Fe2MnSnN in P4/mmm, Ga on the Sn site, 12.5% Ga by DFT (PBEsol) (remark: doubtful) => mean dopant-site bond length (CN = 12) 2.627 Å
Pd3In in Pm-3m, Bi on the Pd site, 1 in 24 by r2SCAN meta-GGA => mean dopant-site bond length (CN = 12) 2.910 Å, atomic volume change ΔΩ/Ω0 2.159 %
rhombohedral potassium niobate, Lu on the K site, 1 in 7 by r2SCAN meta-GGA (remark: doubtful: the result may have an error that comes from the set-up or the analysis) => mean dopant-site bond length (CN = 12) 2.751 Å
L12 FePd3, Be on the Pd site, 1 in 24 by r2SCAN meta-GGA => mean dopant-site bond length (CN = 12) 2.664 Å, atomic volume change ΔΩ/Ω0 -1.101 %
MgHf2In3 in P4/mmm, Hg on the In site (next to 4 Hf, 4 In and 4 Mg), 8.33% Hg by r2SCAN meta-GGA => mean dopant-site bond length (CN = 12) 3.116 Å, atomic volume change ΔΩ/Ω0 -0.558 %
In3SnBi in C2/m, Cd on the In site (next to 3 Bi, 6 In and 3 Sn), 1 in 18 by DFT (PBEsol) (remark: doubtful: the cells may differ in a second way, such as a distortion that only some of them made, so their differences needn't come from the stated change) => mean dopant-site bond length (CN = 12) 3.337 Å
hcp Mg in P63/mmc, Pb substituting for Mg, 1 in 36 by r2SCAN meta-GGA => mean dopant-site bond length (CN = 12) 3.204 Å, atomic volume change ΔΩ/Ω0 0.694 %
NaPbIrH6 in F-43m, Sb on the Pb site, 1 in 4 by r2SCAN meta-GGA (remark: doubtful: the result may have an error that comes from the set-up or the analysis) => mean dopant-site bond length (CN = 12) 2.620 Å
LiBi in P4/mmm, Ge on the Bi site, 1 in 16 by r2SCAN meta-GGA => mean dopant-site bond length (CN = 12) 3.104 Å, atomic volume change ΔΩ/Ω0 -1.661 %
MgAgZn2 in I4/mmm, Au on the Zn site, 1 in 16 by r2SCAN meta-GGA => mean dopant-site bond length (CN = 12) 2.847 Å, atomic volume change ΔΩ/Ω0 0.522 %
Ruddlesden-Popper K3Zn2F7, Ca on the K site (12-fold site), 1 in 6 by r2SCAN meta-GGA (remark: doubtful: the result may have an error that comes from the set-up or the analysis) => mean dopant-site bond length (CN = 12) 2.749 Å
L10 AuCu in P4/mmm, Li on the Cu site, 1 in 16 by r2SCAN meta-GGA => mean dopant-site bond length (CN = 12) 2.749 Å, atomic volume change ΔΩ/Ω0 0.044 %
Ti3Sn in Pm-3m, Fe on the Ti site, 1 in 24 by r2SCAN meta-GGA => mean dopant-site bond length (CN = 12) 2.896 Å, atomic volume change ΔΩ/Ω0 0.517 %
Ag3CuZn12 in P4/mmm, Hg on the Ag site (site 2 of 2), 16.7% Hg by r2SCAN meta-GGA => mean dopant-site bond length (CN = 12) 2.808 Å, atomic volume change ΔΩ/Ω0 1.362 %
Mg9InGa2 in P4/mmm, Ge substituting for Ga, 25% Ge by r2SCAN meta-GGA => mean dopant-site bond length (CN = 12) 3.057 Å, atomic volume change ΔΩ/Ω0 -0.367 %
Mn4AlGe in Pmc21, Ga substituting for Al, 1 in 4 by r2SCAN meta-GGA (remark: doubtful: the result may have an error that comes from the set-up or the analysis) => mean dopant-site bond length (CN = 12) 2.727 Å
Ba2CdWO6 in I4/m, Ca on the Ba site, 1 in 6 by HSE06 hybrid DFT (remark: doubtful: the result may have an error that comes from the set-up or the analysis) => mean dopant-site bond length (CN = 12) 2.915 Å
Pt3Al in P4/mbm, Bi substituting for Pt (site 3 of 3), 1 in 24 by r2SCAN meta-GGA (remark: doubtful: a label or description may not fit the structure that was computed) => mean dopant-site bond length (CN = 12) 2.883 Å
Al5Si in P31m, Ge substituting for Si, 1 in 12 by r2SCAN meta-GGA => mean dopant-site bond length (CN = 12) 2.839 Å, atomic volume change ΔΩ/Ω0 0.426 %
NaMoTl2F6 in Fm-3m, Sn on the Tl site, 1 in 8 by DFT (PBEsol) (remark: doubtful: the cells may differ in a second way, such as a distortion that only some of them made, so their differences needn't come from the stated change) => mean dopant-site bond length (CN = 12) 2.926 Å
Au4Ag in I4/mmm, In on the Ag site, 1 in 5 by r2SCAN meta-GGA => mean dopant-site bond length (CN = 12) 2.929 Å, atomic volume change ΔΩ/Ω0 0.911 %
Ti4Nb4Si5Ge3 in Pm, As on the Si site (site 3 of 5), 1 in 10 by r2SCAN meta-GGA (remark: doubtful: the cells may differ in a second way, such as a distortion that only some of them made, so their differences needn't come from the stated change) => mean dopant-site bond length (CN = 12) 2.888 Å
BaLaAl2O6 in Fm-3m, Sc on the La site, 1 in 4 by r2SCAN meta-GGA (remark: doubtful: the result may have an error that comes from the set-up or the analysis) => mean dopant-site bond length (CN = 12) 2.633 Å
AuAg in P-6m2, Cd on the Au site, 5.56% Cd by r2SCAN meta-GGA => mean dopant-site bond length (CN = 12) 2.920 Å